Computed values

Calculations on CsHg₂InI₄ (cesium mercury indium iodide) in P1, triclinic with r2SCAN+rVV10 yield an enthalpy of formation of -0.70 eV/atom. With r2SCAN meta-GGA, we obtain for CoGaSn intermetallic in F-43m, cubic a mean Bader basin volume V_Bader of Co of 14.6 Å3, a mean Bader basin volume V_Bader of Ga of 15.8 Å3 and a mean Bader basin volume V_Bader of Sn of 20.3 Å3.